Simulation summary

chalcopyrite CuAlTe2, In replacing Al (In_Al), on 1 of 8 sublattice sites
functional: PBE0
theoretical width of the largest electronic gap close to EF: 2.502 eV
theoretical ε(lowest unoccupied) − ε(highest occupied): 2.502 eV
measured: undoped CuAlTe2 (I-42d): band gap 2.06 eV (approximate)

trigonal Bi2SbSe3 (P-3m1, no. 164), neutral Sb monovacancy (V_Sb), 36-atom supercell, elemental reference states
functional: rVV10
energy of formation: 1.77 eV

monoclinic ZnAl3 (C2/m, no. 12), Ga replacing Zn (Ga_Zn), on 1 of 9 sublattice sites
functional: DFT-PBEsol
substitution energy E_sub: -0.03 eV

cubic NbC, Ru replacing Nb (Ru_Nb), on 1 of 16 sublattice sites
functional: TM
remark: doubtful: it includes the strain energy of another functional's geometry
substitution energy E_sub: 3.46 eV

hexagonal TiZnGa (P-6m2, no. 187)
functional: hybrid DFT (HSE06)
DOS within ~0.4 eV of EF: 0.300 states/eV per atom

cubic CaCu3Ir4O12 (Im-3, no. 204), Au replacing Cu (Au_Cu), on 1 of 6 sublattice sites
functional: DFT (r2SCAN)
cell parameter a: 7.482 Å
mean distance between the dopant and its 4 nearest neighbours: 1.989 Å
volume change per atom: 1.499 %

triclinic Pb8S5Se3 (P-1, no. 2), neutral Se-on-Pb antisite defect (Se_Pb) (site 4 of 4), 32-atom supercell, elemental reference states
functional: r2SCAN+rVV10+SOC
remark: doubtful: it includes the strain energy of another functional's geometry
energy of formation: 2.15 eV

CdI2-type PdTe2, Pt replacing Pd (Pt_Pd), on 1 of 9 sublattice sites
functional: r2SCAN+rVV10+SOC
DOS within ~0.4 eV of EF: 0.446 states/eV per atom

tetragonal TiMo5Al2 (P-4m2, no. 115), Si replacing Al (Si_Al), on 1 of 8 sublattice sites
functional: DFT-PBEsol
substitution energy E_sub: -0.90 eV

brownmillerite-type Ca2Al2O5, Cu replacing Ca (Cu_Ca), on 1 of 8 sublattice sites
functional: DD-RSH-CAM
theoretical width of the largest electronic gap close to EF: 7.084 eV
theoretical ε(lowest unoccupied) − ε(highest occupied): 7.084 eV
total spin magnetic moment of the cell: 1 μ_B
largest single-site spin moment (m_max): 0.902 μ_B

tetragonal GaAl2P2Sb (100) (I-4m2, no. 119), d_slab = 8.0 Å
functional: hybrid DFT (HSE06)
IP: 5.26 eV

triclinic Ti2CN (P-1, no. 2)
functional: DFT (r2SCAN)
DOS within ~0.4 eV of EF: 0.308 states/eV per atom

trigonal InGa7TeSe7 (P3m1, no. 156), Cl replacing Se (Cl_Se) (site 3 of 7), on 1 of 21 sublattice sites
functional: r2SCAN+D3(BJ)
cell parameter a: 3.839 Å
unit-cell edge length c: 32.44 Å
mean distance between the dopant and its 3 nearest neighbours: 2.576 Å
volume change per atom: 0.224 %

monoclinic In5GeSeS3 (Cm, no. 8)
functional: BEEF-vdW
DOS within ~0.4 eV of EF: 0.258 states/eV per atom

MgCu3O4 (Pm-3m)
functional: r2SCAN-L
mean atomic volume: 9.3 Å³/atom

orthorhombic Ru2Si (Pnma, no. 62), Fe replacing Ru (Fe_Ru) (site 2 of 2), on 1 of 16 sublattice sites
functional: DFT-PBEsol
substitution energy E_sub: 0.22 eV